Calculated properties

Calculations on CaGaGeN3 [Cc] with HSE06 yield a calculated bandgap energy of 3.85 eV.
With r²SCAN+rVV10, we obtain for Br2Cl6HfI4Mo6S14 [C2/m] a volume per atom of 26.5 Å³/atom.
Calculations on La2ThTiO7 [Cmcm] with HSE06 yield a formation energy of -3.57 eV per atom.
Calculations on Ga4Si7P12Te4 [P-43n] with r²SCAN+rVV10 yield a formation energy of 0.00 eV per atom.
Calculations on CuAlSeS [I212121] with r²SCAN+rVV10 yield a magnetization M of 0.00 μB per atom.
Calculations on Zn5SeS4 [I-4] with HSE06 yield a calculated bandgap energy of 3.21 eV.
With r2SCAN, we obtain for the (110) surface of Y6Mg5Si4 [Immm] a surface energy σ of 0.90 J/m².
With r²SCAN+rVV10, we obtain for ReTe2 [P-1] a formation energy of -0.10 eV per atom.